- CuRuHf2 [Fm-3m, cubic]: r2SCAN (remark: without LO-TO splitting) ω_max(Γ) 162 cm^-1
- Sr3AlIn2 [P4/mmm]: PBEsol (remark: without LO-TO splitting) ω_max(Γ) 184 cm^-1
- Ta3Pd [Pm-3n]: EAM (force field) (remark: without LO-TO splitting) ω_max(Γ) 206 cm^-1
- NiAs-type niobium monosulfide [P63/mmc, hexagonal]: r2SCAN (remark: without LO-TO splitting) ω_max(Γ) 379 cm^-1
- Be2MgAs2 [P-3m1, trigonal]: PBEsol (remark: without LO-TO splitting) ω_max(Γ) 482 cm^-1
- Al3GaSb2Bi2 [Fmm2]: r2SCAN (remark: without LO-TO splitting) ω_max(Γ) 319 cm^-1
- Pt2Ru [P-3m1, trigonal]: PBEsol (remark: without LO-TO splitting) ω_max(Γ) 212 cm^-1
- Co3ZrSi2 [P6/mmm, hexagonal]: BEEF-vdW (remark: without LO-TO splitting) ω_max(Γ) 482 cm^-1